{"formula": "trigonal ordered Mg0.5Cd0.5S0.5Te0.5", "sg": "P3m1", "case": "neutral interstitial O, 36-atom cell", "xc": "optB86b-vdW", "calculated maximum bandgap in the neighbourhood of the Fermi energy [eV]": 0.710, "calculated energy gap between occupied and unoccupied states [eV]": 0.710}
{"formula": "orthorhombic YLu2TaO7", "sg": "Cmcm", "xc": "DD-RSH-CAM", "calculated maximum bandgap in the neighbourhood of the Fermi energy [eV]": 6.388, "calculated energy gap between occupied and unoccupied states [eV]": 6.388}